Computed values

ZnPdMn2 [P4/mmm]
functional: PET-OMat-S (machine-learned potential)
remark: not the ground state
volume per atom: 14.7 Å³/atom

Ba2RuNbO6 [P4/mmm], +3% uniaxial strain along [110]
functional: WC
average DOS within approximately ±0.2 eV of the Fermi level: 0.332 states/eV per atom
spin polarisation of the electronic states near the Fermi level: -19.93 %
largest local spin magnetic moment μ_spin: 0.733 Bohr magnetons